## zinc(II) oxide (ZnO) [F-43m], (110) surface plane, 8.2 Å slab
DFT-PBE results
surface energy: 0.87 J/m2

## Co6Ru (100) surface [C2/m], 11.7 Å slab
DFT-PBEsol results
surface energy: 3.16 J/m2

## IrHfSi2 (100) surface [Pmn2_1], 12.1 Å slab
PET-OMat-S (machine-learned potential) results
surface energy: 1.39 J/m2

## GaInO3 (0001) surface [R-3], 9.4 Å slab
PET-OMAD-S (machine-learned potential) results
surface energy: 1.14 J/m2

## TiSi3C4 (11-20) surface [P3m1], 4.7 Å slab
DFT-PBEsol results
surface energy: 2.63 J/m2

## AlScN2 (110) surface [P4/mmm], 8.7 Å slab
rev-vdW-DF2 results
remark: doubtful: it includes the strain energy of another functional's geometry
surface energy: 1.28 J/m2

## ZnCdMg2O4 (010) surface [Amm2], 12.0 Å slab
PBE+D3 results
remark: doubtful: it includes the strain energy of another functional's geometry
surface energy: 1.12 J/m2

## Ag3Mg (100) surface [I4/mmm], 6.1 Å slab
PET-OMAD-S (machine-learned potential) results
surface energy: 1.14 J/m2

## Cu3KS2 (100) surface [C2/m], 19.8 Å slab
LAK results
remark: doubtful: it includes the strain energy of another functional's geometry
surface energy: 0.45 J/m2

## NbVC2 (11-20) surface [P-6m2], 4.5 Å slab
PET-OMat-S (machine-learned potential) results
surface energy: 2.85 J/m2

## Na3HF2 (001) surface [C2/m], 12.7 Å slab
PW91 results
remark: doubtful: it includes the strain energy of another functional's geometry
surface energy: 0.36 J/m2

## Al2NiCo (100) surface [P2_1], 9.2 Å slab
DFT-PBE results
surface energy: 1.79 J/m2

## lithium orthotellurate (Li6TeO6) [R-3], (10-11) surface plane, 5.0 Å slab
DFT-PBE results
surface energy: 0.48 J/m2

## ZrSi2-type hafnium disilicide (001) surface, 3.7 Å slab
PW91 results
remark: doubtful: it includes the strain energy of another functional's geometry
surface energy: 1.59 J/m2

## Pb3C2Ge (11-20) surface [P3m1], 7.8 Å slab
DFT-PBEsol results
surface energy: 0.62 J/m2

## PtLaGe (110) surface [I4_1md], 4.5 Å slab
DFT-PBE results
remark: doubtful: it includes the strain energy of another functional's geometry
surface energy: 0.99 J/m2